| crystal | space group | case | method | remark | result |
|---|---|---|---|---|---|
| CaRuP | P4/nmm | (100) surface, 12.1 Å film | DFT-r2SCAN | - | electronic DOS in a window of about ±0.2 eV centered on the Fermi energy 0.618 states/eV per atom |
| TiAuAl | P6$_3$/mmc | (11$\bar{2}$0) slab, 4.4 Å film | HSE12s | - | electronic DOS in a window of about ±0.2 eV centered on the Fermi energy 0.826 states/eV per atom |
| ThNiAl | P$\bar{6}$2m | - | rVV10 | - | electronic DOS in a window of about ±0.2 eV centered on the Fermi energy 0.500 states/eV per atom |
| CuZn3Ga | Cmcm | (010) surface, 11.5 Å film | DFT-r2SCAN | doubtful | electronic DOS in a window of about ±0.2 eV centered on the Fermi energy 0.307 states/eV per atom |
| CaRuSn | - | (100)-oriented film, about 9 Å thick (on the ordered crystal's own axes), with Y for the outermost Ca | DFT-HSE06 | - | electronic DOS in a window of about ±0.2 eV centered on the Fermi energy 0.565 states/eV per atom |
| Mg5In4Al | P4/mmm | (110) surface, 8.9 Å film | optB88-vdW | - | electronic DOS in a window of about ±0.2 eV centered on the Fermi energy 0.435 states/eV per atom |
| Cu2HgGeSe2Te2 | Fmm2 | - | DFT-r2SCAN | - | electronic DOS in a window of about ±0.2 eV centered on the Fermi energy 0.072 states/eV per atom |
| ScSi | Pnma | - | DFT-r2SCAN | - | electronic DOS in a window of about ±0.2 eV centered on the Fermi energy 0.464 states/eV per atom |
| AuHf | P4/nmm | (001) slab, 6.3 Å film | rMS-RPBEl | - | electronic DOS in a window of about ±0.2 eV centered on the Fermi energy 1.942 states/eV per atom |
| Ca3Mg4Sc | P4/mmm | (110) surface, 8.0 Å film | DFT-PBEsol | - | electronic DOS in a window of about ±0.2 eV centered on the Fermi energy 1.225 states/eV per atom |
| TiCu$_2$Al | Fm$\bar{3}$m | (110) slab, 8.4 Å film | DFT-PBEsol | - | electronic DOS in a window of about ±0.2 eV centered on the Fermi energy 0.629 states/eV per atom |
| L12 Mn3Sb | Pm-3m | (111) surface, 4.3 Å film | DFT-PBEsol | - | electronic DOS in a window of about ±0.2 eV centered on the Fermi energy 1.291 states/eV per atom; spin polarisation in the vicinity of the Fermi level -6.07 %; largest local magnetic moment (spin contribution) 2.106 Bohr magnetons |
| Ti2TaIr | - | (110) film, about 9 Å thick | DFT-r2SCAN | - | electronic DOS in a window of about ±0.2 eV centered on the Fermi energy 0.845 states/eV per atom |
| NiCuSn$_2$ | P$\bar{3}$m1 | (11$\bar{2}$0) slab, 8.0 Å film | DFT (LDA) | - | electronic DOS in a window of about ±0.2 eV centered on the Fermi energy 0.657 states/eV per atom |
| Sr$_3$MgIn$_2$ | - | (110)-oriented film, about 9 Å thick, with Sn for the outermost In | DFT-HSE06 | - | electronic DOS in a window of about ±0.2 eV centered on the Fermi energy 0.508 states/eV per atom |
| Ni3In | P63/mmc | (10-10) surface, 4.6 Å film | DFT-HSE06 | - | electronic DOS in a window of about ±0.2 eV centered on the Fermi energy 0.356 states/eV per atom; spin polarisation in the vicinity of the Fermi level 0.99 %; largest local magnetic moment (spin contribution) 0.930 Bohr magnetons |
| Hf$_4$Zr$_3$Ti | Pmn2$_1$ | (010) slab, 12.6 Å film | r2SCAN+SOC | doubtful | electronic DOS in a window of about ±0.2 eV centered on the Fermi energy 0.746 states/eV per atom |
| CaRhGeSi2 | I4mm | (100) surface, 8.3 Å film | SCAN+rVV10 | doubtful | electronic DOS in a window of about ±0.2 eV centered on the Fermi energy 0.480 states/eV per atom |
| YIn6 | - | (100) film, about 10 Å thick, with Zn for the outermost In | DFT-r2SCAN | - | electronic DOS in a window of about ±0.2 eV centered on the Fermi energy 0.601 states/eV per atom |
| TaW$_5$Mo | Fmm2 | - | DFT-HSE06 | - | electronic DOS in a window of about ±0.2 eV centered on the Fermi energy 0.316 states/eV per atom |
| Y$_7$Pd$_2$S$_2$ | Imm2 | (010) slab, 22.3 Å film | r2SCAN+SOC | - | electronic DOS in a window of about ±0.2 eV centered on the Fermi energy 0.959 states/eV per atom |
| IrGaAl$_4$ | I4$_1$/amd | (010) slab, 8.4 Å film | OFR2 | - | electronic DOS in a window of about ±0.2 eV centered on the Fermi energy 0.401 states/eV per atom |
| CoIn$_2$ | Fddd | (100) slab, 6.4 Å film | DFT-PBEsol | doubtful | electronic DOS in a window of about ±0.2 eV centered on the Fermi energy 0.818 states/eV per atom; spin polarisation in the vicinity of the Fermi level -38.78 % |
| Hf$_2$NbCN$_2$ | I4mm | - | DFT-HSE06 | - | electronic DOS in a window of about ±0.2 eV centered on the Fermi energy 0.256 states/eV per atom |